First-principles data

When TiLuN2 (P4/nmm, #129) is calculated with r²SCAN+rVV10, for the best-conducting or the mean polarisation (remark: above a zero of ε1 at 1.68 eV that is too damped to count), the lowest plasmon energy (best-conducting or mean polarization) is 14.29 eV.

When TaSn3Se2 (P6_3/mmc, #194) is calculated with r²SCAN, for the best-conducting or the mean polarisation (remark: above a zero of ε1 at 4.31 eV that is too damped to count), the lowest plasmon energy (best-conducting or mean polarization) is 16.67 eV.